1. (100) face of Si0.5Ge0.5 with a dimer reconstruction of 2×1 periodicity and one chemisorbed chlorine per dimer atom, one impact of a neutral 25 eV Ar atom, perpendicular incidence, target point 0.1 Å from the highest Si, line 0.64 Å from Cl lying 1.9 Å above the top and 0.10 Å from Si lying at the top, substrate at 0 K: r2SCAN molecular dynamics (remark: one trajectory, not a mean) greatest depth of the Ar (below the host's highest atom, negative above it) -2.21 Å, closest approach of the projectile to any Cl atom 1.67 Å, closest approach of the projectile to any Ge atom 2.70 Å, closest approach of the projectile to any Si atom 3.02 Å, greatest recoil energy of any of the slab's Si atoms 2.83 eV, greatest recoil energy of any of the slab's Ge atoms 1.57 eV